Simulation summary

Within DFT (r2SCAN), RbZn₂HP₂O₈ (P-1) is found to have an electron density of states mass of 0.53 m_e, an effective density of conduction states at 300 K of 9.6e+18 per cm³, a distance to the next conduction band of 1.60 eV, a hole mass of 9.8 m_e, a hole density of states mass of 12 m_e and an effective density of valence states at 300 K of 9.9e+20 per cm³.
Within DFT (r2SCAN), Sr₂Fr₃F₇ (I4/mmm) is found to have an electron density of states mass of 0.44 m_e, an effective density of conduction states at 300 K of 7.2e+18 per cm³, a distance to the next conduction band of 1.11 eV, a hole mass of 7.8 m_e, a hole density of states mass of 18 m_e and an effective density of valence states at 300 K of 1.8e+21 per cm³.
Tm₂CaS₄ (Pnma) was studied in DFT (r2SCAN), where its electron density of states mass equals 0.55 m_e, its effective density of conduction states at 300 K equals 1e+19 per cm³, its distance to the next conduction band equals 0.28 eV, its hole mass equals 0.80 m_e, its hole density of states mass equals 1.3 m_e and its effective density of valence states at 300 K equals 3.7e+19 per cm³.
NiCaH₃BP₂O₁₀ (C2/c) was studied in r²SCAN+U, where its electron density of states mass equals 28 m_e, its effective density of conduction states at 300 K equals 3.6e+21 per cm³, its distance to the next conduction band of its spin equals 0.01 eV, its hole mass equals 14 m_e, its hole density of states mass equals 13 m_e and its effective density of valence states at 300 K equals 1.2e+21 per cm³.
YFeGe2O7 (C2/m) was studied in r²SCAN+U, where its electron density of states mass equals 28 m_e, its effective density of conduction states at 300 K equals 3.7e+21 per cm³, its distance to the next conduction band of its spin equals 0.00 eV, its hole mass equals 12 m_e, its hole density of states mass equals 9.9 m_e and its effective density of valence states at 300 K equals 7.8e+20 per cm³.
Within r²SCAN+rVV10, KRb₃O₂ (C2/m) is found to have an electron density of states mass of 0.37 m_e, an effective density of conduction states at 300 K of 5.7e+18 per cm³, a distance to the next conduction band of 1.22 eV, a hole mass of 6.1 m_e, a hole density of states mass of 13 m_e and an effective density of valence states at 300 K of 1.2e+21 per cm³.
Within r²SCAN+rVV10, Rb2Na2CeS4 (C2/m) is found to have an electron density of states mass of 31 m_e, an effective density of conduction states at 300 K of 4.4e+21 per cm³, a distance to the next conduction band of 0.01 eV, a hole mass of 4.3 m_e, a hole density of states mass of 7.2 m_e and an effective density of valence states at 300 K of 4.8e+20 per cm³.
Within r²SCAN+rVV10, Na2TlYCl6 (R-3) is found to have an electron density of states mass of 2.9 m_e, an effective density of conduction states at 300 K of 1.2e+20 per cm³, a distance to the next conduction band of 0.03 eV, a hole mass of 3.6 m_e, a hole density of states mass of 5.7 m_e and an effective density of valence states at 300 K of 3.4e+20 per cm³.
Within DFT (r2SCAN), Co₂BaS₃ (Cmcm) is found to have an electron density of states mass of 1.2 m_e, an effective density of conduction states at 300 K of 3.4e+19 per cm³, a distance to the next conduction band of its spin of 0.00 eV, a hole mass of 1.9 m_e, a hole density of states mass of 3.5 m_e and an effective density of valence states at 300 K of 1.7e+20 per cm³.
Within r²SCAN+rVV10, Ba2PdCl6 (P21/c) is found to have an electron density of states mass of 19 m_e, an effective density of conduction states at 300 K of 2.1e+21 per cm³, a distance to the next conduction band of 0.00 eV, a hole mass of 4.5 m_e, a hole density of states mass of 7.5 m_e and an effective density of valence states at 300 K of 5.2e+20 per cm³.
Rb₂N₂Cl (C2/m) was studied in r²SCAN+rVV10, where its electron density of states mass equals 5.5 m_e, its effective density of conduction states at 300 K equals 3.3e+20 per cm³, its distance to the next conduction band of its spin equals 0.13 eV, its hole mass equals 2.3 m_e, its hole density of states mass equals 4.8 m_e and its effective density of valence states at 300 K equals 2.6e+20 per cm³.
Within r²SCAN+U, VNbMnO₆ (Pca2₁) is found to have an electron density of states mass of 3.7 m_e, an effective density of conduction states at 300 K of 1.8e+20 per cm³, a distance to the next conduction band of its spin of 0.00 eV, a distance to the conduction bottom of the other spin of 0.34 eV, a hole mass of 4.8 m_e and a hole density of states mass of 5.8 m_e.
Zn2SiO4-V (Imma) was studied in DFT (r2SCAN), where its electron density of states mass equals 0.33 m_e, its effective density of conduction states at 300 K equals 4.8e+18 per cm³, its distance to the next conduction band equals 2.48 eV, its hole mass equals 1.6 m_e, its hole density of states mass equals 3.1 m_e and its effective density of valence states at 300 K equals 1.4e+20 per cm³.
M'-yttrium tantalate (P2/c) was studied in DFT (r2SCAN), where its electron density of states mass equals 3.0 m_e, its effective density of conduction states at 300 K equals 1.3e+20 per cm³, its distance to the next conduction band equals 0.12 eV, its hole mass equals 2.4 m_e, its hole density of states mass equals 2.4 m_e and its effective density of valence states at 300 K equals 9.5e+19 per cm³.
Within r²SCAN+rVV10, C₁₂H₆N₂S₄ (P2₁/c) is found to have an electron density of states mass of 8.6 m_e, an effective density of conduction states at 300 K of 6.3e+20 per cm³, a distance to the next conduction band of 0.00 eV, a hole mass of 2.0 m_e, a hole density of states mass of 3.2 m_e and an effective density of valence states at 300 K of 1.4e+20 per cm³.
Within r²SCAN+rVV10, YSrRbCl₆ (P-31c) is found to have an electron density of states mass of 10 m_e, an effective density of conduction states at 300 K of 8.2e+20 per cm³, a distance to the next conduction band of 0.00 eV, a hole mass of 9.5 m_e, a hole density of states mass of 18 m_e and an effective density of valence states at 300 K of 1.9e+21 per cm³.